Crystal & Symmetry & Functional & net spin moment [μB/atom] \\
\hline
monoclinic CuLiS & C2/c & hybrid DFT (HSE06) & 0.00 \\